Computed values

CrW$_3$B$_2$ (Fmm2, #42) by r²SCAN → chromium site moment 1.64 μB, boron site moment -0.04 μB
Sn$_3$Zr$_5$Sb (P6$_3$/mcm, #193) by r²SCAN → (ρλ)_max (worst transport axis) 44.4 ×10⁻¹⁶ Ω m²
Sc2TaRu3 (Cmmm) by r²SCAN → CIE 1976 lightness 76, CIELAB red-green coordinate a* 2, CIELAB b* 1, CIELAB chroma C* 2
Al$_3$Fe$_4$Mn (P4/mmm, #123) by r²SCAN → unscreened Drude plasma energy 2.52 eV, minimum unscreened plasma energy over polarizations 2.44 eV, lowest volume plasmon energy E$_p$ 18.04 eV, solar energy absorption of an opaque layer 43 %, luminous transmittance T$_{lum}$ for a 10 nm thin film 21 %, spectral extent of optical hyperbolicity 0.00 eV
PbVI4 (C2/m) by r2SCAN+U+rVV10 → atomic volume 37.9 A^3/atom
Zn$_4$NbZr$_5$ (P4/mmm, #123) by r²SCAN → CIE 1976 lightness 78, CIELAB red-green coordinate a* -1, CIELAB b* -1, CIELAB chroma C* 1
Ba3NpNb2O9 (P-3m1) by r²SCAN → atomic volume 14.9 A^3/atom
AgLa$_2$O$_4$ (I4/mmm, #139) by r²SCAN → formation enthalpy -2.73 eV/atom